Calculated properties

At the r²SCAN on HSE06 geometries level, P on Si's site next to interstitial H in beta-Si3N4 (P63/m) (charge +1, spin 1/2, about C1 symmetry, nucleus: N with 1 P at 1.66 Å and 2 Si at 1.79 Å, 2.47 Å from the atom with the most spin) (remark: this charge is never the stable one) shows a ¹⁴N quadrupole coupling constant e²qQ/h of -3.14 MHz and a Voronoi atomic spin population ρ of 0.034 electrons.
According to r²SCAN on HSE06 geometries, Ni incorporated on the Ga sublattice in GaN (charge -1, spin 1, about C1 symmetry, nucleus: N with 3 Ga at 1.90 to 1.92 Å and 1 Ni at 2.01 Å, 2.01 Å from the atom with the most spin, the higher in isotropic coupling's size of 2 such) has a ¹⁴N quadrupole coupling constant e²qQ/h of -0.71 MHz and a Voronoi atomic spin population ρ of 0.085 electrons.
According to r²SCAN on HSE06 geometries, a vacancy of B next to interstitial H in h-BN (P63/mmc) (at the measured lattice, charge 0, spin 1, about C2v symmetry, nucleus: N with 3 B at 1.44 to 1.45 Å, 2.36 Å from the atom with the most spin, mean of 2 alike, the higher in isotropic coupling's size of 2 such) (remark: the sign means little, as η is near 1) has a ¹⁴N quadrupole coupling constant e²qQ/h of 0.38 MHz.
According to r²SCAN on HSE06 geometries, interstitial N adjacent to interstitial O in 4H-SiC (4H polytype, charge 0, spin 1/2, about Cs symmetry, nucleus: N with 1 C at 1.35 Å and 2 Si at 1.72 to 1.83 Å, part of the defect and with the most spin) (remark: this charge is never the stable one) has a ¹⁴N quadrupole coupling constant e²qQ/h of -1.06 MHz and a Voronoi atomic spin population ρ of 0.340 electrons.
At the r²SCAN on HSE06 geometries level, N incorporated on the O sublattice adjacent to N incorporated on the O sublattice in monoclinic HfO2 (charge +1, spin 1/2, on the O site with 3 Hf at a mean 2.08 Å and the O site with 3 Hf at a mean 2.08 Å, about C1 symmetry, nucleus: N with 1 N at 1.36 Å and 3 Hf at 2.19 to 2.20 Å, part of the defect, 1.36 Å from the atom with the most spin) (remark: the sign means little, as η is near 1) shows a ¹⁴N quadrupole coupling constant e²qQ/h of 3.74 MHz.
According to r²SCAN on HSE06 geometries, N incorporated on the O sublattice adjacent to interstitial H in anatase (TiO2) (charge +1, spin 1/2, about Cs symmetry, nucleus: N with 1 H at 1.03 Å and 3 Ti at 2.07 to 2.47 Å, part of the defect and with the most spin) (remark: this charge is never the stable one) has a ¹⁴N quadrupole coupling constant e²qQ/h of 4.86 MHz and a Voronoi atomic spin population ρ of 0.753 electrons.
At the r²SCAN on HSE06 geometries level, N incorporated on the O sublattice in MgO (charge +1, spin 1, about D3d symmetry, nucleus: N with 6 Mg at 2.22 Å, part of the defect and with the most spin) shows a ¹⁴N quadrupole coupling constant e²qQ/h of -6.78 MHz and a Voronoi atomic spin population ρ of 1.430 electrons.
At the r²SCAN on HSE06 geometries level, N on Al's site in wurtzite AlN (P63mc) (charge +3, spin 1/2, about Cs symmetry, nucleus: N with 3 Al at 1.88 to 1.91 Å, with the most spin) shows a ¹⁴N quadrupole coupling constant e²qQ/h of 5.67 MHz and a Voronoi atomic spin population ρ of 0.818 electrons.
At the r²SCAN on HSE06 geometries level, Au at a substitutional site adjacent to N at a substitutional site in Si (charge 0, spin 1, about C3v symmetry, nucleus: N with 3 Si at 1.85 Å, part of the defect, 2.97 Å from the atom with the most spin) (remark: the ground state is unsure) shows a ¹⁴N quadrupole coupling constant e²qQ/h of -3.01 MHz and a Voronoi atomic spin population ρ of 0.015 electrons.
According to r²SCAN on HSE06 geometries, Al incorporated on the Si sublattice adjacent to a missing O atom in sinoite (Si2N2O) (charge 0, spin 1/2, about C1 symmetry, nucleus: N with 3 Si at 1.71 to 1.74 Å, 1.71 Å from the atom with the most spin, the 2nd highest in isotropic coupling's size of 3 such) (remark: this charge is never the stable one) has a ¹⁴N quadrupole coupling constant e²qQ/h of -1.89 MHz and a Voronoi atomic spin population ρ of 0.076 electrons.
At the r²SCAN on HSE06 geometries level, N incorporated on the O sublattice adjacent to interstitial H in cassiterite (SnO2) (charge +1, spin 1/2, about Cs symmetry, nucleus: N with 3 Sn at 2.10 to 2.13 Å, part of the defect and with the most spin) (remark: a lower, rearranged state exists) shows a ¹⁴N quadrupole coupling constant e²qQ/h of 4.03 MHz and a Voronoi atomic spin population ρ of 0.918 electrons.
According to r²SCAN on HSE06 geometries, N incorporated on the O sublattice in hexagonal La2O3 (charge 0, spin 1/2, on the O site with 6 La at a mean 2.73 Å, about D3d symmetry, nucleus: N with 6 La at 2.76 to 2.77 Å and 6 O at 3.14 to 3.15 Å, part of the defect and with the most spin) has a ¹⁴N quadrupole coupling constant e²qQ/h of 6.19 MHz and a Voronoi atomic spin population ρ of 0.886 electrons.